First-principles data

monoclinic Cu2CdGeSeS3 in Cm, monoclinic, temperature: 300, carriers: electrons, doping: 19
functional: AMSET in r2SCAN with spin-orbit coupling
mobility of electrons at 300 K by AMSET: 755 cm²/(V s)
Seebeck coefficient with 10¹⁹ electrons per cm³ at 300 K by AMSET: -93 μV/K
peak power factor with electrons at 300 K by AMSET: 7.4 μW/(cm K²)

ZnInGaO$_4$ in C2/m, temperature: 300, carriers: electrons, doping: 19
functional: AMSET in r2SCAN with spin-orbit coupling
mobility of electrons at 300 K by AMSET: 272 cm²/(V s)
Seebeck coefficient with 10¹⁹ electrons per cm³ at 300 K by AMSET: -110 μV/K
peak power factor with electrons at 300 K by AMSET: 3.5 μW/(cm K²)
observed: ZnInGaO4 (amorphous): electron mobility 15 cm²/(V s) (Hall mobility, high-quality film, as deposited, 3-5e19 carriers per cm3)